First-principles data

amorphous In-Ga-Zn-O (In:Ga:Zn = 5:1:3), In atom (bonded to 5 O at 2.08 to 2.31 Å), pristine, quenched model 3 / r2SCAN with semicore states (remark: such values missed their lab check, which had only other elements; a learned potential made the glass) / ¹¹⁵In C_Q: 199 MHz
reaction N2* → 2 N* on Hf/N-terminated HfN(100) / harmonic transition-state theory on RPBE//rev-vdW-DF2 (remark: the program warned about an electronic state; a much lower path may exist; an earlier saddle may be higher) / log10(kf/s⁻¹) at 200 °C: -20.3 / log10(kf/s⁻¹) at 300 °C: -14.8 / log10(kf/s⁻¹) at 400 °C: -11.0 / log₁₀(k_−1/s⁻¹), reverse step, per site with θ = 1 for each reacting adsorbate, T = 300 °C: 0.4 / reactive sticking coefficient at 300 °C (log10): -27.1